Calculated properties

Q: What does HSE06 give for tetragonal CuIn₂AsS₂ [I4̄m2]?
A: The formation energy from the elements is -0.51 eV/atom.

Task: estimate the r2SCAN+rVV10 result for a tetragonal Zn₂SiSe₄(100) slab [I4̄2m].
Answer: γ_surf 0.52 J/m²

Task: estimate the r2SCAN+U result for triclinic Na₂Ni₃O₅ [P1̄].
Answer: density ρ 5.20 g cm⁻³ and energy relative to competing phases 109 meV per atom

Task: estimate the HSE06 result for Mg2AsN3 [Cmc21].
Answer: formation energy from the elements -0.54 eV/atom

Task: estimate the r2SCAN, from the optical spectrum result for trigonal InSnSb [P3m1].
Answer: ωp,intra 6.28 eV

Task: estimate the r2SCAN, from the optical spectrum result for orthorhombic Fe₂CoAl [Immm].
Answer: ωp,intra 6.01 eV

Task: estimate the r2SCAN+rVV10 result for Zr3IrN [Cmcm].
Answer: shear modulus 84 GPa and E 218 GPa

Task: estimate the r²SCAN result for hexagonal Ba₃Ca [P6₃/mmc].
Answer: mean atomic volume 60.4 Å³/atom

Q: What does r2SCAN+rVV10 give for a cubic Ga₄Bi₃As(211) slab [P4̄3m]?
A: The γ_surf is 0.67 J/m².

Q: What does Boltzmann equation in r2SCAN give for trigonal SrGeTeO₆ [P312]?
A: The wave-like tunneling fraction of the lattice thermal conductivity at room temperature from the Boltzmann transport equation with r2SCAN is 2.01 %, the lattice thermal conductivity anisotropy ratio κ_max/κ_min at room temperature (BTE, r2SCAN) is 2.17, the lowest directional κL at room temperature (r2SCAN, phonon BTE) is 5.71 W m⁻¹ K⁻¹, the average phonon linewidth-to-frequency ratio at room temperature from the Boltzmann transport equation with r2SCAN is 1.07 %, the Tr(κL)/3 at room temperature from DFT (r2SCAN) and the Boltzmann transport equation is 10.15 W m⁻¹ K⁻¹ and the average lattice thermal conductivity at room temperature for a grain size of 20 nm (r2SCAN) is 4.08 W m⁻¹ K⁻¹.

Task: estimate the r2SCAN's bands fitted to HSE06's (with spin-orbit coupling) result for monoclinic Ca₂W₃O₈ [Cm].
Answer: bandgap of the input band structure (HSE06 with SOC) 1.96 eV

Task: estimate the r2SCAN+rVV10 result for an orthorhombic AlI₂Cl₅(111) slab [Pmn2₁].
Answer: γ_surf 0.05 J/m²

Q: What does r2SCAN, from the optical spectrum give for tetragonal Zr₂Ir [I4/mcm]?
A: The ωp,intra is 3.40 eV.

Task: estimate the r²SCAN result for a scheelite-type AgTcO₄(101) slab.
Answer: γ_surf 0.27 J/m²

Q: What does MPB, on r2SCAN with the gap of HSE06 give for langbeinite-type Cs₂Mg₂W₃O₁₂?
A: The minimum pitch between two waveguides at 450 nm is 1100 nm.

Task: estimate the r²SCAN result for orthorhombic BaCaSn [Pnma].
Answer: electronic part of the relative permittivity at the r²SCAN level 14.15

Q: What does HSE06 give for double perovskite Ca₂AlNbO₆?
A: The calculated Eg is 5.10 eV.

Task: estimate the G0W0 from r2SCAN result for rhombohedral SrY₄Se₅ [R3̄m].
Answer: G0W0 quasiparticle lifetime of electrons 2 eV above the Fermi level 3.9 fs, electron λ_inel (2 eV, G₀W₀) 1.7 nm, electron λ_inel (5 eV, G₀W₀) 0.57 nm, G0W0 quasiparticle lifetime of holes 2 eV below the Fermi level 2.6 fs and hole λ_inel (2 eV, G₀W₀) 1.0 nm

Task: estimate the r²SCAN result for K3Sr [Pm-3m].
Answer: RMS Fermi velocity vF,rms 6.99 10⁵ m/s, ħω_p,a 4.06 eV, plasma frequency for light polarized along b 4.06 eV and plasma frequency along the c axis 4.06 eV

Task: estimate the r²SCAN result for tetragonal LuMgPb [I4/mmm].
Answer: calculated Eg 0.00 eV

Q: What does r2SCAN, from the Fermi surface give for tetragonal Hf₃Rh [I4̄2m]?
A: The direction-averaged plasma frequency is 1.78 eV.

Q: What does r2SCAN, Reuss's bound at 300 K give for rhombohedral ScAlB₃ [R3̄m]?
A: The BR (300 K, r2SCAN) is 165.1 GPa.

Q: What does r²SCAN give for a tetragonal SrAg₂Au₄(112) slab [I4/mmm]?
A: The work function Φ is 3.85 eV.

Q: What does full matrix elements in PBEsol, on HSE06's bands give for chalcopyrite CuAlS₂?
A: The μp (full-matrix-element calculation) is 57 cm² V⁻¹ s⁻¹.